Computed values

[DFT-r2SCAN] TiAl5 (Cmmm), neutral H interstitial, 36-atom cell: density of states within about 0.4 eV of the Fermi energy = 0.533 states/eV per atom
[DFT-r2SCAN] Hf7TiC8 (P4/mmm), neutral Hf vacancy (site 4 of 4), 32-atom cell: density of states within about 0.4 eV of the Fermi energy = 0.227 states/eV per atom
[DFT-PBEsol] CrTi2CN2 (I4mm), vanadium on the chromium site, doped with 20% vanadium (remark: not the ground state; doubtful): density of states within about 0.4 eV of the Fermi energy = 0.372 states/eV per atom, spin polarization around the Fermi energy = 1.52 %, total spin magnetic moment of the cell = 7.058 Bohr magnetons, maximum atom-resolved spin moment = 1.897 Bohr magnetons
[DFT (LDA)] CuTa2S4 (P3m1), bromine on the sulfur site (Br(S)) (site 4 of 4), 1-in-16 replacement (remark: doubtful: it includes the strain energy of another functional's geometry): energy of substitution = 0.94 eV
[DFT-PBEsol] Sc3ZrO (Pm-3m): density of states within about 0.4 eV of the Fermi energy = 1.231 states/eV per atom
[r2SCAN+D3(BJ)] In7NP3As3 (Imm2), Ti substituting for In (site 7 of 7), 1 in 14 (remark: doubtful: the moment doesn't fit the electron count, so bands are partly filled on this k-mesh): total spin magnetic moment of the cell = 0.875 Bohr magnetons, maximum atom-resolved spin moment = 0.655 Bohr magnetons
[DFT-HSE06] NiTiBaAs2, (100) film, ca. 12 Å thick, outermost titanium exchanged for zirconium (remark: doubtful): electron affinity (EA) = 3.36 eV
[WC] NiF3, (11-20) film, about 10 Å thick, with Cl for the outermost F: net magnetization = 0.40 μB per atom
[PET-OMat-S (machine-learned potential)] TiZr4ScSi4 (P4/m), germanium on the silicon site (Ge(Si)), 1-in-16 replacement: energy of substitution = 0.16 eV
[DFT-r2SCAN] CoPt4, (10-11) film, about 7 Å thick ({733} on the underlying cubic axes), with Ni for the outermost Pt: density of states within about 0.2 eV of the Fermi energy = 1.154 states/eV per atom, spin polarization around the Fermi energy = -31.49 %, maximum atom-resolved spin moment = 2.143 Bohr magnetons
[optB88-vdW] NiZrHf2 (P4/mmm), tantalum on the hafnium site (Ta(Hf)), 1-in-16 replacement: density of states within about 0.4 eV of the Fermi energy = 0.939 states/eV per atom
[DFT-PBEsol] RuKO3 (R-3m): ΔHf = -1.31 eV per atom
[DFT-HSE06] GaAl5GeBN8 (Fmm2), far pair: computed largest Eg near the Fermi energy = 2.183 eV, computed energy separation between the highest filled and lowest empty states = 0.801 eV
[DFT-r2SCAN] In5Ga2PSb6 (Cm), neutral Ga-on-In antisite (site 1 of 5), 42-atom cell: mean outward displacement of first-shell atoms from the defect site = -0.136 Å, maximum host-atom displacement = 0.162 Å
[DFT-HSE06] Cu2AgRu (P3m1), (11-20) face, 4.0-Å-thick slab: density of states within about 0.2 eV of the Fermi energy = 0.264 states/eV per atom, spin polarization around the Fermi energy = -8.28 %, maximum atom-resolved spin moment = 1.499 Bohr magnetons
[DFT-HSE06] Sr2MnAsO6 (I4/m): computed largest Eg near the Fermi energy = 0.236 eV, computed energy separation between the highest filled and lowest empty states = 0.236 eV, maximum atom-resolved spin moment = 3.478 Bohr magnetons
[r2SCAN+rVV10] Ga2Rh5Ge (Pbam), neutral gallium vacancy (V(Ga)), 32-atom supercell: density of states within about 0.4 eV of the Fermi energy = 0.633 states/eV per atom
[r2SCAN+rVV10] Zn2ScGe (P4/mmm), neutral hydrogen interstitial defect (H(i)), 32-atom supercell: density of states within about 0.4 eV of the Fermi energy = 0.273 states/eV per atom
[DFT-r2SCAN] Cu3Au-type SnNi3, silver on the nickel site (Ag(Ni)), 1-in-24 replacement: energy of substitution = 0.88 eV
[N12] Mo2Ti3 (R-3m), (0001) face, 18.3-Å-thick slab (remark: doubtful: it includes the strain energy of another functional's geometry): surface formation energy = 2.52 J/m^2
[DFT-r2SCAN] Zr6FeSb2 (P-62m): density of states within about 0.4 eV of the Fermi energy = 0.904 states/eV per atom
[DFT-HSE06] Tl2PdNaF6 (I4/mmm), (100) face, 11.9-Å-thick slab (remark: doubtful: it includes the strain energy of another functional's geometry): surface formation energy = 0.26 J/m^2
[DFT-HSE06] LaCu10In (Pmmm), neutral Cu vacancy (site 1 of 5), 24-atom cell: density of states within about 0.4 eV of the Fermi energy = 0.324 states/eV per atom
[DFT-r2SCAN] Cu4Ti3Ge2 (P-62m): atomic volume = 14.0 Å^3/atom